Calculated properties

rhombohedral InSe(0001) covered by fcc Pd(111) was studied in r2SCAN+rVV10 (remark: this method failed a lab check: work of separation), where its work of separation equals 1.09 J/m².

Within r2SCAN+rVV10 with HSE06 band edges, rock-salt KI(110) on top of cubic Si(111), lattice match 4 is found to have a valence offset (film less substrate) of -2.47 eV and a conduction offset (film less substrate) of 1.13 eV.

Within r2SCAN+rVV10, ZnTi4N3 in P63/mmc is found to have a work of adhesion to Zn(0001) by r2SCAN+rVV10 of 3.44 J/m² and a wetting ratio with Zn(0001) by r2SCAN+rVV10 of 2.892.

Within r2SCAN+rVV10, bcc W(110) covered by C15 YNi₂(111), lattice match 3 is found to have a work of separation of 3.73 J/m², a shortest distance across of 2.60 Å and a contact potential of -1.61 eV.

cubic CdTe(110) covered by cubic BeSe(110) was studied in r2SCAN+rVV10, where its work of separation equals 0.196 J/m², its shortest distance across equals 2.56 Å and its interface dipole equals 0.305 eV.

Within r2SCAN+rVV10, monoclinic LuNbO₄(010) covered by orthorhombic Sr₃GeO(010) is found to have a work of separation of 1.05 J/m², a shortest distance across of 2.15 Å and an interface dipole of -1.58 eV.

La₂Ni₄ZnGe₃ in P4̄m2, tetragonal was studied in r²SCAN, where its density equals 7.76 g/cm³, its energy above competing phases equals -4 meV/atom, its cohesive energy equals 4.59 eV/atom and its states at Fermi level equals 0.60 per eV per atom.

Im-3m V(110) on Ibam SiS2(010), fit 3 was studied in r2SCAN+rVV10 with HSE06 band edges (remark: this method failed a lab check: a barrier's change between two metals on one substrate), where its electron barrier equals 1.91 eV and its hole barrier equals 1.97 eV.

Within r2SCAN+rVV10, P4/nmm BiOI(001) on P4/nmm PbClF(001) is found to have a work of separation of 0.342 J/m², a shortest distance across of 3.71 Å and an interface dipole of -0.265 eV.

Within r2SCAN+rVV10 with HSE06 band edges, cubic Ge(100) on top of cubic RbCl(100) is found to have a valence offset (film less substrate) of 3.68 eV and a conduction offset (film less substrate) of -1.95 eV.

Within r2SCAN+rVV10, Nb₂CS₂/1L-PtTe₂ is found to have a unrelaxed work of separation of 0.345 J/m², a spacing of 3.28 Å, a work function of the contact of 5.82 eV and a change of vacuum level on adding the sheet of -0.916 eV.

the Ge/Si₀.₅₆₂₅Ge₀.₃₄₃₇₅Sn₀.₀₉₃₇₅ heterojunction on a (001) Ge substrate was studied in HSE06 + SOC, where its hole barrier from the first layer into the second equals 0.306 eV, its calculated first layer's gap equals 0.716 eV and its calculated second layer's gap equals 0.759 eV.

the Ga₀.₇₅In₀.₂₅N/AlN heterojunction on a (0001) GaN substrate was studied in HSE06 + SOC, where its electron barrier from the first layer into the second equals 2.02 eV, its calculated first layer's gap equals 2.30 eV and its calculated second layer's gap equals 5.08 eV.

P3121 Te(10-10) on P21/m PbTi3O7(100) was studied in r2SCAN+rVV10 with HSE06 band edges, where its valence offset (film less substrate) equals 1.10 eV and its conduction offset (film less substrate) equals -1.77 eV.

Pd₆As in P4/mmm, tetragonal was studied in r²SCAN, where its calculated band gap equals 0.00 eV.

amorphous HfO₂ with a BaHf overlayer was studied in r²SCAN (remark: a learned potential made the glass; this method failed a lab check: effective work function on HfO₂), where its effective work function equals 3.38 eV.

Within HSE06 + SOC, ZnTe/Zn0.375Mg0.625Te on GaSb(001) is found to have an electron barrier from the first layer into the second of 0.152 eV, a hole barrier from the first layer into the second of 0.423 eV, a calculated first layer's gap of 1.96 eV and a calculated second layer's gap of 2.53 eV.

Within r2SCAN+rVV10, perovskite YCrO₃(100) covered by rutile IrO₂(100), lattice match 2 is found to have a shortest distance across of 1.94 Å and an interface dipole of 1.59 eV.

Within r2SCAN+rVV10, cubic SrS(100) covered by tetragonal CaO₂(001) is found to have a work of separation of 0.475 J/m², a shortest distance across of 2.58 Å and an interface dipole of -0.163 eV.

P63/mmc Sr(10-11) on P-3m1 CaZn2As2(10-11) was studied in r2SCAN+rVV10, where its shortest distance across equals 3.10 Å and its interface dipole equals -0.938 eV.

cubic GaSb(110) contacted by cubic LaPt₂(110) was studied in r2SCAN+rVV10 with HSE06 band edges (remark: this method failed a lab check: a barrier's change between two metals on one substrate), where its electron barrier equals 0.530 eV and its hole barrier equals 0.0848 eV.

Within r2SCAN+rVV10, P-3m1 Ta2C(01-11) on Im-3 IrAs3(110) (remark: this method failed a lab check: work of separation) is found to have a work of separation of 2.76 J/m².

Within r²SCAN, amorphous HfSiO₄ with an AuZr overlayer (remark: a learned potential made the glass; this method failed a lab check: effective work function on HfO₂) is found to have an effective work function of 4.02 eV.

Within r2SCAN+rVV10, cubic BaSnO₃(100) covered by orthorhombic BaZnF₄(010), lattice match 3 is found to have a work of separation of 1.17 J/m², a shortest distance across of 2.09 Å and an interface dipole of 0.755 eV.